DFT results

AlBN2 (R3m, #160) (ε_biax = +2% in the (0001) plane, all other strains zero) was studied in SevenNet-l3i5 (machine-learned potential), where its lowest zone-centre optic mode frequency (negative when imaginary) equals 277.1 cm-1. Cu2GaAlO4 (P-3m1, #164) was studied in SevenNet-0 (machine-learned potential), where its lowest zone-centre optic mode frequency (negative when imaginary) equals 51.21 cm-1. PbCaHf2O6 (P4/mmm, #123) was studied in DFT (LDA), where its lowest zone-centre optic mode frequency (negative when imaginary) equals -162.1 cm-1. Within PBE+D3(BJ), LiSbO2 (R-3m, #166) is found to have a lowest zone-centre optic mode frequency (negative when imaginary) of -160.4 cm-1. Within Stillinger-Weber (force field), an isolated sheet of WMoS2Se2 (uniaxial Δa/a0 = +3.2%, with a the shortest lattice vector) is found to have a lowest zone-centre optic mode frequency (negative when imaginary) of 127.1 cm-1. SmScIr4 (F-43m, #216) was studied in PET-OMat-S (machine-learned potential), where its lowest zone-centre optic mode frequency (negative when imaginary) equals 32.10 cm-1. KLaSn2O6 (I-42m, #121) was studied in MACE-MPA-0 (machine-learned potential), where its lowest zone-centre optic mode frequency (negative when imaginary) equals -111.4 cm-1. Within DFT (LDA), an isolated sheet of SnSe (tin monoselenide) (both in-plane lattice constants changed by +4.8%) is found to have a lowest zone-centre optic mode frequency (negative when imaginary) of 49.20 cm-1. Within PET-OMat-S+D3(BJ) (machine-learned potential), HgZnSTe (Pmm2, #25) (ε_biax = +1.6% in the (001) plane, all other strains zero) is found to have a lowest zone-centre optic mode frequency (negative when imaginary) of 30.75 cm-1. Within DFT-PBEsol, NbZr2O6 (P-3m1) is found to have a lowest zone-centre optic mode frequency (negative when imaginary) of 112.3 cm-1. In3Ga2AlN6 (P3m1, #156) was studied in GFN1-xTB (tight binding), where its lowest zone-centre optic mode frequency (negative when imaginary) equals 37.82 cm-1. Be2Cd2SeTe3 (C2) was studied in DFT-PBEsol, where its lowest zone-centre optic mode frequency (negative when imaginary) equals 49.10 cm-1, its average electronic part of the relative permittivity equals 8.109 and its polarization-averaged long-wavelength refractive index equals 2.848. HfTiVN3 (P3m1) was studied in PET-MAD-S 1.6 (machine-learned potential), where its lowest zone-centre optic mode frequency (negative when imaginary) equals 123.1 cm-1. CdPdAl2 (Fm-3m, #225) was studied in PET-OMAD-S (machine-learned potential), where its lowest zone-centre optic mode frequency (negative when imaginary) equals 42.38 cm-1. Within optB88-vdW, TiSiO4 (titanium orthosilicate) (I-4, #82) (remark: doubtful: it relaxed to a cell whose proportions differ from the given one's by over 8%) is found to have a lowest zone-centre optic mode frequency (negative when imaginary) of 107.4 cm-1. SiGe (Cm) (at 0.5 GPa) was studied in MACE-MPA-0 (machine-learned potential), where its lowest zone-centre optic mode frequency (negative when imaginary) equals 99.96 cm-1. Within SevenNet-l3i5 (machine-learned potential), CaHfO2F2 (R3m, #160) is found to have a lowest zone-centre optic mode frequency (negative when imaginary) of 125.6 cm-1. Within PET-OMAD-S+D3(BJ) (machine-learned potential), Al4SbAs3 (P-43m, #215) is found to have a lowest zone-centre optic mode frequency (negative when imaginary) of 70.72 cm-1. Ru (ruthenium metal) ((10-10) in-plane biaxial strain of -1.6%) was studied in DFT-PBE, where its lowest zone-centre optic mode frequency (negative when imaginary) equals 202.8 cm-1. Within DFT-PBEsol, Sc4AlN5 (I4/mmm, #139) is found to have a lowest zone-centre optic mode frequency (negative when imaginary) of 60.95 cm-1. Within SevenNet-0 (machine-learned potential), W3Co3GeSi2 (P-62m, #189) is found to have a lowest zone-centre optic mode frequency (negative when imaginary) of 47.08 cm-1. Within MACE-MPA-0 (machine-learned potential), SrMgCuBi2 (P3m1) is found to have a lowest zone-centre optic mode frequency (negative when imaginary) of 34.68 cm-1. Within DFT-PBEsol, 2H-gallium(III) arsenide ((10-10) in-plane biaxial strain of +2%) is found to have a lowest zone-centre optic mode frequency (negative when imaginary) of 56.78 cm-1. Within MACE-MPA-0 (machine-learned potential), HfZrSi2O8 (I-4m2, #119) is found to have a lowest zone-centre optic mode frequency (negative when imaginary) of 147.9 cm-1.